* TiPtSi (F-43m): mBJ conduction-band effective mass 0.57 m_0